1. NaMgBr₃ (sodium magnesium bromide) (R3̄): r²SCAN+rVV10 magnetic moment 0.00 μ_B/atom
2. Sc₂Nb₂AlC₃ (scandium niobium aluminum carbide) (P6₃/mmc): GGA-PBEsol formation energy per atom -0.65 eV atom⁻¹